formula & symmetry & theory & remark & surface energy [J/m^2] \\
\hline
Hf2Ta4Rh5Ir2Sb7(10-1) slab & P1, No. 1 & DFT (r2SCAN) & may be polar & 1.75 \\
Zr2Ru3OsSi2(210) slab & Pn-3m, No. 224 & DFT (r2SCAN) & may be polar & 2.53 \\
Na4IrPt6Ga6(100) slab & Im-3m, No. 229 & DFT (r2SCAN) & - & 0.99 \\
AgTiTaO5(010) slab & P-1, No. 2 & DFT (r2SCAN) & - & 0.72 \\